Simulation summary

When the reaction O-H* + SiMe3(OMe) + NH3 → O-SiMe3* + MeOH + NH3 (first ligand exchange) on alpha-cristobalite SiO2 (101) surface, single silanol coverage 4.9 /nm² (1.63 nm² surface cell) is calculated with RPBE//r2SCAN+rVV10 (remark: r2SCAN+rVV10 missed its lab check on barriers; a higher saddle may lie on the way; a lower path may exist; the saddle covers only a later part of the step), the activation barrier (from the adsorbed state) is 1.63 eV, the transition-state energy (relative to the separated reactants) is 1.29 eV and the reverse barrier (from the adsorbed products) is 1.29 eV. When the MoO2(C2H5)F adsorbate on Mo(110) is calculated with rev-vdW-DF2 (remark: this method missed its lab check; some starts fell apart, so it may be short-lived), the formation energy (against Mo(s), CH4(g), HF(g), H2O(g) and H2(g)) is -2.54 eV. When a gain peak (mostly the symmetric N-H stretch of hydrogen-bonded NH2 bonded to Si) in the infrared difference spectrum (after less before, reacting groups only, field normal to the surface, 20 cm-1 line width) of the step N-MoF5* + N2H4 → N-MoF4(NHNH2)* + HF (earlier: MoF6 binds at N-H and loses F as HF; one surface proton had also moved) on β-Si3N4(0001) functionalized with NH2 at 6.0/nm² and NH at 6.0/nm² (cell area 1.5 nm²) is calculated with r2SCAN+rVV10 (remark: not checked against measurements; the product may have lower forms), the infrared intensity gained (per cell, as that of one line of the same height) is 22 km/mol. We ran HSE06 on r2SCAN geometries on an O atom (neighbours Zn at 1.90 Å (which has 3 O), In at 2.18 Å (5 O), In at 2.20 Å (5 O), In at 2.39 Å (6 O); 2.73 Å from the defect) at interstitial H (charge 0; as H on metal; nearest metals Zn at 1.7 Å, Zn at 1.8 Å, Ga at 2.9 Å, In at 3.0 Å and Zn at 3.1 Å) in amorphous In-Ga-Zn oxide (In:Ga:Zn = 5:1:6) (remark: a learned potential made the glass; the structure isn't a minimum in HSE06; this form is never the stable one in HSE06) and found that its isotropic ¹⁷O hyperfine coupling is -5.0 MHz, its principal ¹⁷O hyperfine value (smallest in size) is 14.1 MHz, its principal ¹⁷O hyperfine value (middle in size) is 14.2 MHz and its principal ¹⁷O hyperfine value (largest in size) is -43.2 MHz. When the gas-phase reaction Zn(iPr)2 + H2O → Zn(iPr)(OH) + C3H8 is calculated with transition-state theory on PBE0-D3(BJ) (remark: not checked against measurements; the barrier from the reactants' complex may be much higher), the log10 of the rate per molecule in s⁻¹ under 100 Pa of the co-reactant (200 °C) is -5.3, the log10 of the rate per molecule in s⁻¹ under 100 Pa of the co-reactant (300 °C) is -3.9 and the log10 of the rate per molecule in s⁻¹ under 100 Pa of the co-reactant (400 °C) is -2.9. We ran CCSD(T)//PBE0-D3(BJ) on the gas-phase reaction PF3 → PF2 + F and found that its bond dissociation enthalpy at 298 K is 546.3 kJ/mol. When a Si dangling bond (backed by two Si and one O) near the interface of HfO2/SiO2 on Si(001) (0.5 Å into the Si from interface 4, the lower (001) face of Si against SiO2, total charge 0, reaction: Si-H + H2S → Si-SH + H2) is calculated with RPBE (remark: one path at one site in one model; not checked against measurements), the forward barrier is 1.49 eV. When an O atom (bonded to 1 In, 1 Ga and 2 Zn; 2.96 Å from the defect) at an O vacancy holding one H (charge -1; as H on metal; the missing O was bonded to 1 Ga and 3 Zn; nearest metals Zn at 2.0 Å, Ga at 2.2 Å, Zn at 2.5 Å, Zn at 2.5 Å and Zn at 2.7 Å) in amorphous InGaZnO4 of low density (5.53 g/cm³) is calculated with LAK on r2SCAN geometries (remark: such values missed their lab check; a learned potential made the glass; it may ionize in a larger cell; metals trap two of the electrons, and in HSE06 such forms are almost never as stable as charge +1), the quadrupole coupling C_Q of ¹⁷O is 2.50 MHz. When the initial uptake of MoOCl4 after the inhibitor (dimethylamino)trimethylsilane (100 Pa; a full layer wherever it stays) on bare Mo(110) versus amorphous SiO2 with 4.1 OH per nm² (precursor at 10 Pa) is calculated with transition-state theory on optB88-vdW//r2SCAN+rVV10 (no better than guessing on published processes) (remark: r2SCAN+rVV10 missed its lab check on sticking probabilities; first steps on ideal surfaces, not a film's selectivity; one patch of a glass that a learned potential made; the slab has a lower form; this approach missed its lab check on selectivity; uptake on Mo(110) may be too high), the log10 of the uptake rate on Mo(110) over that on SiO2 (250 °C) is 17.4. We ran binary-encounter-Bethe (BEB) theory on Hartree-Fock orbitals with an ωB97M-V threshold on gaseous InMe3(NCMe) (name: (acetonitrile)trimethylindium) (remark: not checked against measurements) and found that its electron-impact ionization rate coefficient (Maxwellian electrons, kT = 2 eV) is 8.8e-16 m³/s, its electron-impact ionization rate coefficient (Maxwellian electrons, kT = 3 eV) is 5.5e-15 m³/s, its electron-impact ionization rate coefficient (Maxwellian electrons, kT = 5 eV) is 3e-14 m³/s and its electron-impact ionization rate coefficient (Maxwellian electrons, kT = 10 eV) is 1.4e-13 m³/s. When a neutral As atom interacting with a neutral Hf atom in vacuum (lowest electronic state found, unrestricted calculation) is calculated with scalar-relativistic r2SCAN, the net number of unpaired spins (2 Å apart) is 1 and the net number of unpaired spins (2.2 Å apart) is 1. When CH3CH2CH2* → CH3CHCH2* + H* on Al/Ir-terminated IrAl(110) is calculated with RPBE//rev-vdW-DF2, the activation barrier from the adsorbed reactant is 0.62 eV.